Computed values

Within MACE-MPA-0+D3(BJ) (machine-learned potential), As_P⁰ in Ga₃PAs₂ [C222₁] (vs. pure elements, 24 atoms/cell) is found to have a defect formation energy of 0.26 eV. Within vdW-DF2, V_Al⁰ in Ni₃CuAl₄ [Im-3m] (vs. pure elements, 32 atoms/cell) (remark: doubtful: it includes the strain energy of another functional's geometry) is found to have a defect formation energy of 1.01 eV. V_Y⁰ (site 3 of 4) in Y₆ScGaN₈ [P2/m] (vs. pure elements, 32 atoms/cell) was studied in r²SCAN+D3(BJ)-ATM, where its defect formation energy equals 9.52 eV. Cd_Zn⁰ in CdZn₃S₃Te [R3m] (vs. pure elements, 32 atoms/cell) was studied in PBEsol, where its defect formation energy equals 0.28 eV. Within HSE06, a neutral Si vacancy (3-fold site) in LaPtSi2 [Cmcm] (32-atom cell, from the pure elements) (remark: doubtful: it includes the strain energy of another functional's geometry) is found to have a defect formation energy of 1.72 eV. A neutral Sr-on-Rb antisite in Rb2SrCdAs2 [P-4m2] (24-atom cell, from the pure elements) was studied in HSE06 (remark: doubtful: it includes the strain energy of another functional's geometry), where its defect formation energy equals 0.08 eV. Within HSE06, V_S⁰ in Pd₃NiS₄ [P4₂/m] (vs. pure elements, 32 atoms/cell) (remark: doubtful: it includes the strain energy of another functional's geometry) is found to have a defect formation energy of 3.35 eV. V_Al⁰ (next to 6 Al, 3 Ta and 3 W) in Ta₂WAlC₂ [P3m1] (vs. pure elements, 48 atoms/cell) was studied in r2SCAN, where its defect formation energy equals 1.96 eV. V_Te⁰ in ullmannite-type IrBiTe (vs. pure elements, 48 atoms/cell) was studied in LDA (remark: doubtful: it includes the strain energy of another functional's geometry), where its defect formation energy equals 4.17 eV. Au_I⁰ in Sr₄AuN₂I [R-3m] (vs. pure elements, 32 atoms/cell) was studied in PET-OMat-S (machine-learned potential), where its defect formation energy equals 2.09 eV. Within MACE-MPA-0 (machine-learned potential), Znᵢ⁰ in SrZn₃Ga [I4mm] (vs. pure elements, 25 atoms/cell) is found to have a defect formation energy of 1.13 eV. V_O⁰ (5-fold site) in BaO₂F [R3m] (vs. pure elements, 32 atoms/cell) was studied in r2SCAN, where its defect formation energy equals 0.95 eV. Within r2SCAN, a neutral B vacancy in LuIr3B2 [P6/mmm] (36-atom cell, from the pure elements) is found to have a defect formation energy of 0.54 eV. Within PET-OMAD-S (machine-learned potential), V_F⁰ in palladium(II,IV) fluoride [R-3c] (32-atom host supercell, Pd-rich regime) is found to have a defect formation energy of 0.89 eV. V_Sr⁰ (site 2 of 2) in NaSr₂InBr₆ [R3] (vs. pure elements, 30 atoms/cell) was studied in WC (remark: doubtful: it includes the strain energy of another functional's geometry), where its defect formation energy equals 5.27 eV. Oᵢ⁰ in Ba₂SrV₂O₈ [R-3m] (vs. pure elements, 26 atoms/cell) was studied in rSCAN (remark: doubtful: it includes the strain energy of another functional's geometry), where its defect formation energy equals 3.38 eV. Within rSCAN, V_Pt⁰ in NbPtCu₄ [F-43m] (vs. pure elements, 24 atoms/cell) (remark: doubtful: it includes the strain energy of another functional's geometry) is found to have a defect formation energy of 3.63 eV. A neutral Br vacancy (site 2 of 2) in Na2AgSbBr6 [R3] (30-atom cell, from the pure elements) was studied in HSE06 (remark: doubtful: it includes the strain energy of another functional's geometry), where its defect formation energy equals 2.20 eV. Within HSE06, a neutral Pb vacancy (site 1 of 2) in SrPb3S4 [Cmmm] (32-atom cell, from the pure elements) (remark: doubtful: it includes the strain energy of another functional's geometry) is found to have a defect formation energy of 3.42 eV. Within PET-OMat-S (machine-learned potential), V_Te⁰ (site 5 of 6) in MgCdZn₄Te₆ [Pmm2] (vs. pure elements, 24 atoms/cell) is found to have a defect formation energy of 2.83 eV. Within r²SCAN+D3(BJ), Wᵢ⁰ in TaW₃S₇Se [Cm] (vs. pure elements, 24 atoms/cell) (remark: doubtful: the cells may differ in a second way, such as a distortion that only some of them made, so their differences needn't come from the stated change) is found to have a defect formation energy of 1.54 eV. Within vdW-DF2, Oᵢ⁰ in MgPbSn₄Se₆ [P2/m] (vs. pure elements, 24 atoms/cell) (remark: doubtful: it includes the strain energy of another functional's geometry) is found to have a defect formation energy of -0.86 eV. A neutral Sb vacancy in Sc2Ti2BiSb [I4mm] (30-atom cell, from the pure elements) was studied in MS-B86bl (remark: doubtful: it includes the strain energy of another functional's geometry), where its defect formation energy equals 4.16 eV. Within LDA, In_Ga⁰ (site 1 of 2) in InGa₂P₃ [R3] (vs. pure elements, 24 atoms/cell) (remark: doubtful: it includes the strain energy of another functional's geometry) is found to have a defect formation energy of 0.38 eV.